Computed values

4H-silicon carbide, (B_Si–Cl_C) defect complex, 4H polytype, charge 0, C1 symmetry, atom: the defect's B, with 3 C as neighbours by PBEsol at r²SCAN's lattice → single-atom (Einstein) wavenumber (stiffest axis, with all other atoms held) 754 cm-1
diamond cubic Si in Fd-3m, C on Si's site next to Sb on Si's site, charge -1, Cs but nearly C3v symmetry, atom: the defect's C, with 3 Si as neighbours by r2SCAN → single-atom (Einstein) wavenumber (stiffest axis, with all other atoms held) 707 cm-1, single-atom (Einstein) wavenumber (middle axis, with all other atoms held) 683 cm-1, single-atom (Einstein) wavenumber (softest axis, with all other atoms held) 258 cm-1
α-quartz silica, (B_Si–B_Si) defect complex, charge -1, C1 symmetry, atom: the defect's B with the shorter distance to its nearest O, with 4 O as neighbours by r2SCAN → single-atom (Einstein) wavenumber (stiffest axis, with all other atoms held) 923 cm-1, single-atom (Einstein) wavenumber (middle axis, with all other atoms held) 836 cm-1, single-atom (Einstein) wavenumber (softest axis, with all other atoms held) 602 cm-1
beta-silicon nitride, (C_Si–C_Si) defect complex, charge -2, Cs symmetry, atom: the other of the defect's two C, with 3 N and 1 C as neighbours by r2SCAN (remark: further local modes may be missing) → single-atom (Einstein) wavenumber (stiffest axis, with all other atoms held) 991 cm-1, single-atom (Einstein) wavenumber (middle axis, with all other atoms held) 863 cm-1, single-atom (Einstein) wavenumber (softest axis, with all other atoms held) 786 cm-1